Crystal, Space group, Theory, Unscreened Drude ħω_p [eV], Smallest principal Drude plasma energy ħω_p [eV], Lowest plasmon energy ħω_pl [eV], Solar absorptivity of the opaque material [%], Luminous transmittance of a 10 nm thick film [%], Spectral width of the indefinite-permittivity range [eV]
Y6BiSb3Se2, C2/m, r2SCAN+rVV10, 3.85, 3.77, 15.35, 62, 43, 0.00
NbZnGa2, I-4m2, DFT-r2SCAN, 4.39, 4.31, 15.83, 52, 29, 0.00